Simulation summary

| Compound | Space group | System | Method | Result |
|---|---|---|---|---|
| CoPdAs6 | C2/m, #12 | - | GGA-PBEsol | average DOS within approximately ±0.4 eV of the Fermi level 0.426 states/eV per atom; VRH shear modulus G 61.55 GPa; polycrystalline Young's modulus (Hill) 156.7 GPa; νH 0.273; speed of sound (longitudinal, polycrystalline) 5.331 km s⁻¹; polycrystalline transverse sound velocity 2.981 km s⁻¹ |
| PtSn2 | P21/c, #14 | - | r2SCAN meta-GGA | average DOS within approximately ±0.4 eV of the Fermi level 0.405 states/eV per atom |
| Ca5Cu2In | Fmmm, #69 | point defect In(Ca)^{0} (14-fold site), simulation box of 32 atoms | vdW-DF2 | average DOS within approximately ±0.4 eV of the Fermi level 0.737 states/eV per atom |
| ScNbCo4 | F-43m, #216 | point defect Vac(Sc)^{0}, simulation box of 24 atoms | r2SCAN meta-GGA | average DOS within approximately ±0.4 eV of the Fermi level 1.252 states/eV per atom |